Within transition-state theory on ωB97M-V//r2SCAN+rVV10, SiH3(NSi2H6) adsorbed on a-SiO$_{2}$ slab with 4.1 surface OH per nm² (10 Pa gas pressure, 1.45 nm² cell) (remark: not checked against measurements; one patch of a glass that a learned potential made; the slab has a lower form) is found to have a log₁₀ of the equilibrium fractional surface coverage of the undissociated molecule at 250 °C, reactions excluded of -6.6. Tetrakis(dimethylamido)molybdenum adsorbed on a full inhibitor layer of acetylacetone (enol) (bound by Hacac + NH2* → C5H7O2* + NH3; 3.4 per nm²) on amorphous Si$_{3}$N$_{4}$ with surface densities of 4.3 NH$_{2}$ and 4.3 NH per nm² (10 Pa gas pressure, 1.16 nm² cell) was studied in transition-state theory on r2SCAN+rVV10 (remark: not checked against measurements; one patch of a glass that a learned potential made; the slab has a lower form; with estimated vibrations), where its log₁₀ of the equilibrium fractional surface coverage of the undissociated molecule at 250 °C, reactions excluded equals -6.9. Within transition-state theory on optB88-vdW//r2SCAN+rVV10, tetrakis(dimethylamido)zirconium adsorbed on a full inhibitor layer of acetylacetone (enol) (bound by Hacac → C5H7O2* + ½ H2; 3.4 per nm²), less one molecule per cell, on clean TiN(100) surface (10 Pa gas pressure, 1.78 nm² cell) (remark: not checked against measurements; with estimated vibrations) is found to have a log₁₀ of the equilibrium fractional surface coverage of the undissociated molecule at 250 °C, reactions excluded of -7.3. Bis(tert-butylimido)bis(dimethylamido)molybdenum adsorbed on a full inhibitor layer of bis(dimethylamino)dimethylsilane (bound by SiMe2(NMe2)2 + H* → SiC4H12N* + C2H7N; 1.8 per nm²), less one molecule per cell, on a-Al$_{2}$O$_{3}$ slab with 7.2 surface OH per nm² (10 Pa gas pressure, 1.11 nm² cell) was studied in transition-state theory on optB88-vdW//r2SCAN+rVV10 (remark: not checked against measurements; crowded by its periodic images; it binds more strongly between the inhibitors; one patch of a glass that a learned potential made; rates may be too high at low temperature; the slab has a lower form; with estimated vibrations), where its log₁₀ of the equilibrium fractional surface coverage of the undissociated molecule at 250 °C, reactions excluded equals -1.1. Within transition-state theory on rev-vdW-DF2//r2SCAN+rVV10, tetrakis(dimethylamido)hafnium adsorbed on a full inhibitor layer of C6H6 (bound by C6H6 → C6H5* + ½ H2; 2.7 per nm²), less one molecule per cell, on bare (110) face of tungsten (10 Pa gas pressure, 1.48 nm² cell) (remark: not checked against measurements; with estimated vibrations) is found to have a log₁₀ of the equilibrium fractional surface coverage of the undissociated molecule at 250 °C, reactions excluded of -10.2. Within transition-state theory on rev-vdW-DF2//r2SCAN+rVV10, tetrakis(tert-butoxo)hafnium adsorbed on a full inhibitor layer of butylphosphonic acid (bound by BuPO3H2 → PC4H10O3* + ½ H2; 5.7 per nm²), less one molecule per cell, on bare (0001) face of ruthenium (10 Pa gas pressure, 1.57 nm² cell) (remark: not checked against measurements; the reference layer relaxed to a lower form; with estimated vibrations) is found to have a log₁₀ of the equilibrium fractional surface coverage of the undissociated molecule at 250 °C, reactions excluded of -10.5. Dicarbonyl(methylcyclopentadienyl)(nitrosyl)molybdenum adsorbed on a full inhibitor layer of (dimethylamino)trimethylsilane (bound by SiMe3(NMe2) → SiC5H14N* + ½ H2; 2.0 per nm²), less one molecule per cell, on bare (110) face of molybdenum (10 Pa gas pressure, 1.54 nm² cell) was studied in transition-state theory on r2SCAN+rVV10 (remark: not checked against measurements; the adsorbed molecule has taken so much charge that it has all but reacted; with estimated vibrations), where its log₁₀ of the equilibrium fractional surface coverage of the undissociated molecule at 250 °C, reactions excluded equals 0.0. (ethylcyclopentadienyl)(pyrrolyl)ruthenium adsorbed on OH-terminated a-WO$_{3}$ (4.1 OH/nm²) as a model for tungsten native oxide (10 Pa gas pressure, 1.46 nm² cell) was studied in transition-state theory on rev-vdW-DF2//r2SCAN+rVV10 (remark: not checked against measurements; one patch of a glass that a learned potential made), where its log₁₀ of the equilibrium fractional surface coverage of the undissociated molecule at 250 °C, reactions excluded equals -3.1. HfCl4 adsorbed on a full inhibitor layer of ethanol (bound by EtOH + OH* → C2H5O* + H2O; 5.9 per nm²), less one molecule per cell, on amorphous HfO2 with 6.7 OH per nm² (1.19 nm² cell, gas at 10 Pa) was studied in transition-state theory on optB88-vdW//r2SCAN+rVV10 (remark: not checked against measurements; it binds more strongly between the inhibitors; one patch of a glass that a learned potential made; rates may be too high at low temperature; with estimated vibrations), where its log₁₀ of the equilibrium fractional surface coverage of the undissociated molecule at 250 °C, reactions excluded equals -6.0.